Simulation summary

β-Ga2O3 [C2/m], In on Ga's site next to N on O's site | HSE | binding energy of the complex (energy cost of separating the pair) for Fermi energy at mid-gap: -0.12 eV | binding energy of the complex (energy cost of separating the pair) for Fermi energy at the conduction band edge: -0.04 eV | binding energy of the complex (energy cost of separating the pair) for neutral pair from neutral constituents: -0.12 eV
ordered Hf₀.₅Zr₀.₅O₂ [Pc], Ga-Ga pair (Ga_Hf–Ga_Hf), ordered mixed crystal | HSE | binding energy of the complex (energy cost of separating the pair) for (Ga_Hf-Ga_Hf)²⁻ from Ga_Hf⁻ + Ga_Hf⁻: 0.00 eV
monoclinic hafnium(IV) oxide, In-Lu pair (In_Hf–Lu_Hf) | PBE0 | binding energy of the complex (energy cost of separating the pair) for (In_Hf-Lu_Hf)²⁻ from In_Hf⁻ + Lu_Hf⁻: -0.16 eV
4H-carborundum [P6₃mc], As-Ga pair (As_Si–Ga_Si) | HSE | binding energy of the complex (energy cost of separating the pair) for (As_Si-Ga_Si)⁰ from As_Si⁺ + Ga_Si⁻: 0.46 eV